tin niobate (SnNb2O6) (space group R3m) was studied in r²SCAN, where its specific heat capacity at constant volume cV (T = 298 K) equals 0.436 J/(g K).
Ba2O5S (space group C2/m) was studied in r²SCAN, where its specific heat capacity at constant volume cV (T = 298 K) equals 0.379 J/(g K).
NaO4PrTi (space group P4/nmm) was studied in r²SCAN, where its specific heat capacity at constant volume cV (T = 298 K) equals 0.507 J/(g K).
Within r²SCAN+rVV10, indium(III) chloride (InCl3) (space group C2/m) is found to have a specific heat capacity at constant volume cV (T = 298 K) of 0.422 J/(g K).
Within r²SCAN+rVV10, As2KPa (space group R-3m) is found to have a specific heat capacity at constant volume cV (T = 298 K) of 0.229 J/(g K).
Within r²SCAN+rVV10, Cs6GaK3Sb4 (space group P63/mmc) is found to have a specific heat capacity at constant volume cV (T = 298 K) of 0.234 J/(g K).
Within r²SCAN+U+rVV10, molybdenum oxytrifluoride (MoOF3) (space group Cm) is found to have a specific heat capacity at constant volume cV (T = 298 K) of 0.577 J/(g K).
βII-lithium manganese orthosilicate was studied in r²SCAN+U, where its specific heat capacity at constant volume cV (T = 298 K) equals 0.847 J/(g K).
Within r²SCAN+U, calcium manganese pyrophosphate (CaMnP2O7) (space group P-1) is found to have a specific heat capacity at constant volume cV (T = 298 K) of 0.678 J/(g K).
Within r²SCAN+rVV10, iron thioindate (FeIn2S4) (space group I-42m) is found to have a specific heat capacity at constant volume cV (T = 298 K) of 0.383 J/(g K).
Within r²SCAN+rVV10, Ba4In2Te2S5 (space group P4/mbm) is found to have a specific heat capacity at constant volume cV (T = 298 K) of 0.259 J/(g K).
thallium bismuth selenide (TlBiSe2) (space group R-3m) was studied in r²SCAN+rVV10, where its specific heat capacity at constant volume cV (T = 298 K) equals 0.172 J/(g K).
Ag2In2SeS3 (space group C2) was studied in r²SCAN+rVV10, where its specific heat capacity at constant volume cV (T = 298 K) equals 0.300 J/(g K).
C8H14O12Sr2 (space group P21/c) was studied in r²SCAN+rVV10, where its specific heat capacity at constant volume cV (T = 298 K) equals 0.872 J/(g K).
Within r²SCAN+rVV10, Hg2MgS3 (space group Imm2) is found to have a specific heat capacity at constant volume cV (T = 298 K) of 0.263 J/(g K).
Within r²SCAN+U, Li2CrCl4 (space group C2/c) is found to have a specific heat capacity at constant volume cV (T = 298 K) of 0.771 J/(g K).